DFT results

hybrid DFT (HSE06) gives AgCuPa<sub>2</sub>N<sub>4</sub> (P-6m2, no. 187) an average volume per atom of 16 Å³ per atom.
DFT (r2SCAN) predicts that the PtSnO<sub>4</sub>(100) surface (I4<sub>1</sub>md, no. 109) has a surface energy of 1.5 J m-2.